{"formula": "gallium dangling bond back-bonded to three nitrogen atoms near the interface of Si₃N₄ on polar Al₀.₂₅Ga₀.₇₅N faces", "case": "0.6 Å into the Al0.25Ga0.75N from interface 1, the metal face, (0001), of Al0.25Ga0.75N against Si3N4, total charge 0, reaction: Ga• + H2 → Ga-H + H", "xc": "LC-ωPBE", "remark": "one path at one site in one model; the released atom ends up bonded, not free; an end point may not be fully relaxed; more than one step, with one saddle converged; the path dips below its start; not checked against measurements", "activation barrier in the forward direction [eV]": 0.35}
{"formula": "Si dangling bond back-bonded to two O atoms and one Si atom near the SiO₂/Si₀.₇₅Ge₀.₂₅(110) interface (Si₀.₇₅Ge₀.₂₅ strained to Si)", "case": "1.4 Å into the amorphous SiO2 from interface 1, total charge 0, reaction: Si-H + H′2 → Si-H′ + HH′", "xc": "HSE06", "remark": "one path at one site in one model; this method missed its lab check", "activation barrier in the forward direction [eV]": 1.98, "Ea,rev [eV]": 2.41, "reaction energy [eV]": -0.43}
{"formula": "SiO2 on Si(110)", "case": "Si dangling bond (backed by three Si, a centre of the Pb family) near the interface, 0.8 Å into the Si from interface 2, total charge 0, reaction: Si• + H2 → Si-H + H", "xc": "r2SCAN", "remark": "one path at one site in one model; the released atom ends up bonded, not free; the same calculation in HSE06 missed its lab check", "activation barrier in the forward direction [eV]": 0.98, "Ea,rev [eV]": 0.31, "reaction energy [eV]": 0.67}
{"formula": "Si4O5N2 on Si(001)", "case": "Si dangling bond (backed by three Si, a model of the Pb1 centre) near the interface, 1.0 Å into the Si from interface 2, total charge 0, reaction: Si-H + H2O → Si-OH + H2", "xc": "r2SCAN", "remark": "one path at one site in one model; the bonds that change differ from those named; not checked against measurements", "activation barrier in the forward direction [eV]": 2.10}
{"formula": "oxygen vacancy close to the interface between amorphous Al₂O₃ and (-201) β-Ga₂O₃", "case": "1.4 Å into the amorphous Al2O3 from interface 1, total charge +1, reaction: H in the O vacancy → the vacancy + H on a nearby anion", "xc": "HSE06", "remark": "one path at one site in one model; not checked against measurements", "activation barrier in the forward direction [eV]": 2.84}
{"formula": "O vacancy near the a-Al₂O₃/ZnO(11-20) interface", "case": "0.5 Å into the ZnO from interface 1, total charge +1, reaction: H in the O vacancy → the vacancy + H on a nearby anion", "xc": "HSE06", "remark": "one path at one site in one model; not checked against measurements", "activation barrier in the forward direction [eV]": 1.78, "Ea,rev [eV]": 0.75, "reaction energy [eV]": 1.03}
{"formula": "O vacancy near the interface of SiO₂ on the (0001) and (000-1) faces of 4H-SiC", "case": "5.2 Å into the amorphous SiO2 from interface 1, the Si face, (0001), of 4H-SiC against SiO2, total charge 0, reaction: Si-Si + HF → Si-F + H-Si", "xc": "r2SCAN+rVV10", "remark": "one path at one site in one model; not checked against measurements", "activation barrier in the forward direction [eV]": 1.45, "Ea,rev [eV]": 3.74, "reaction energy [eV]": -2.29}
{"formula": "a regular Hf-O bond near the interface of amorphous HfO2 on amorphous InGa3Zn2O8", "case": "3.0 Å into the amorphous HfO2 from interface 1, total charge 0, reaction: Hf-O + H2O → Hf-OH + H-O", "xc": "HISS", "remark": "one path at one site in one model; a route with other bond changes is lower; an end point may not be fully relaxed; may include a change elsewhere in the stack; the path dips below its start; the reactants have a lower arrangement; not checked against measurements", "activation barrier in the forward direction [eV]": 0.97}
{"formula": "a regular Si-O bond near the interface of HfO2/SiO2 on Si0.75Ge0.25(001) strained to Si", "case": "0.5 Å into the amorphous SiO2 from interface 1, the upper (001) face of Si0.75Ge0.25 against SiO2, total charge 0, reaction: Si-O + H2 → Si-H + H-O", "xc": "r2SCAN", "remark": "one path at one site in one model; may include a change elsewhere in the stack; the reactants have a lower arrangement; not checked against measurements", "activation barrier in the forward direction [eV]": 1.94, "reaction energy [eV]": 1.04}
{"formula": "regular Al-O bonding site near the all-amorphous interface of Al₂O₃ on In₃GaZn₂O₈", "case": "2.8 Å into the amorphous Al2O3 from interface 2, total charge 0, reaction: Al-O + H2 → Al-H + H-O", "xc": "HISS", "remark": "one path at one site in one model; not checked against measurements", "activation barrier in the forward direction [eV]": 0.58}
{"formula": "near-interface oxygen vacancy in a-Al₂O₃/a-SiO₂", "case": "0.5 Å into the amorphous SiO2 from interface 1, total charge +1, reaction: H in the O vacancy → the vacancy + H on a nearby anion", "xc": "r2SCAN", "remark": "one path at one site in one model; more than one step, with one saddle converged; not checked against measurements", "activation barrier in the forward direction [eV]": 1.96}
{"formula": "V_O near the interface of m-HfO₂ (001) over amorphous SiO₂", "case": "1.5 Å into the monoclinic HfO2 from interface 1, total charge +1, reaction: H in the O vacancy → the vacancy + H on a nearby anion", "xc": "HISS", "remark": "one path at one site in one model; not checked against measurements", "activation barrier in the forward direction [eV]": 2.52, "Ea,rev [eV]": 0.70, "reaction energy [eV]": 1.82}
{"formula": "regular Ge-Ge bond near the GeO₂/Ge(001) interface", "case": "1.1 Å into the Ge from interface 1, total charge 0, reaction: Ge-Ge + H2O → Ge-OH + H-Ge", "xc": "HISS", "remark": "one path at one site in one model; not checked against measurements", "activation barrier in the forward direction [eV]": 3.00, "Ea,rev [eV]": 1.38, "reaction energy [eV]": 1.62}
{"formula": "O vacancy near the interface of orthorhombic Hf₀.₅Zr₀.₅O₂(100) on amorphous SiO₂", "case": "1.8 Å into the amorphous SiO2 from interface 1, total charge 0, reaction: Si-Si + H2 → Si-H + H-Si", "xc": "RPBE", "remark": "one path at one site in one model; not checked against measurements", "activation barrier in the forward direction [eV]": 2.45}
{"formula": "dangling bond on an N atom bonded to two Ga atoms and one Al atom close to the Al₀.₂₅Ga₀.₇₅N(0001)/Al₂O₃ interface", "case": "1.1 Å into the Al0.25Ga0.75N from interface 2, the N face, (000-1), of Al0.25Ga0.75N against Al2O3, total charge +1, reaction: among the atoms of N-H + H on an anion, a step that breaks N-H and O-H and forms N-H and O-H", "xc": "HSE06", "remark": "one path at one site in one model; a more direct path may be much lower; more than one step, with one saddle converged; not checked against measurements", "activation barrier in the forward direction [eV]": 0.79, "Ea,rev [eV]": 0.79}
{"formula": "As dangling bond with one As, one Ga and one In back-bond near the Al₂O₃/As-terminated In₀.₅Ga₀.₅As(001) interface", "case": "1.4 Å into the In0.5Ga0.5As from interface 2, the lower As-terminated (001) face of In0.5Ga0.5As against Al2O3, total charge 0, reaction: among the atoms of As• + HF, a step that breaks As-H and forms As-H", "xc": "HSE06", "remark": "one path at one site in one model; a more direct path may be much lower; the dangling bond's spin starts on another atom; more than one step, with one saddle converged; not checked against measurements", "activation barrier in the forward direction [eV]": 2.15}